hexagonal GdCu$_{3}$O$_{3}$ (P6$_{3}$/mmc, No. 194) by r2SCAN → average volume per atom 14.3 Å³/atom